With WC, we obtain for Zn replacing Ti in Ti₂C (dititanium carbide) [I4₁/amd] (1 of 16 replaced) a density of states within about 0.4 eV of the Fermi energy of 0.603 states/eV per atom.
With r2SCAN meta-GGA, we obtain for Au replacing Al in MnAl (manganese aluminum) [P4/mmm] (1 of 16 replaced) a density of states within about 0.4 eV of the Fermi energy of 0.514 states/eV per atom, a spin polarisation of the electronic states near the Fermi level of -41.43 %, a total spin magnetic moment of the cell of 42.61 μ_B and a max. atomic spin moment ms of 2.838 μ_B.
Calculations on an isolated sheet of NbMo₂Se₄Te₂ with DFT (PBEsol) yield a density of states within about 0.4 eV of the Fermi energy of 0.443 states/eV per atom.
With DFT (PBEsol), we obtain for Bi substituting for Si in Zr2TaSi2 [P4/mbm] (25% Bi) (remark: doubtful: the average over energy may be far from the value at the Fermi level itself, and can even change the other way) a density of states within about 0.4 eV of the Fermi energy of 0.447 states/eV per atom.
With HISS, we obtain for Zr₆PtGe₂ [P31m] a density of states within about 0.4 eV of the Fermi energy of 0.714 states/eV per atom.
Calculations on a neutral Nb vacancy defect (site 3 of 5) in Nb₁₄VPt [P4/mmm] (supercell of 32 atoms) with DFT (PBEsol) yield a density of states within about 0.4 eV of the Fermi energy of 0.991 states/eV per atom.
With r2SCAN+rVV10, we obtain for Mg₄Hf₄SbAs₃ [Amm2] a density of states within about 0.4 eV of the Fermi energy of 0.397 states/eV per atom.
Calculations on neutral C in an interstitial position in TiCo₂NiSi₂ [P2₁/m] (supercell of 24 atoms) with r2SCAN meta-GGA yield a density of states within about 0.4 eV of the Fermi energy of 0.554 states/eV per atom.
Calculations on ScCoP [Pnma] with DFT (PBEsol) yield a density of states within about 0.4 eV of the Fermi energy of 0.685 states/eV per atom.
Calculations on ScTaCr₄ [F-43m] with DFT (PBEsol) yield a density of states within about 0.4 eV of the Fermi energy of 0.664 states/eV per atom.
Calculations on Chevrel-phase YMo₆Se₈ with TM yield a density of states within about 0.4 eV of the Fermi energy of 0.334 states/eV per atom.
Calculations on Au replacing Ru in RuRh₂Ga₃ [P-3m1] (x_Au = 25%) with DFT (PBEsol) yield a density of states within about 0.4 eV of the Fermi energy of 0.339 states/eV per atom.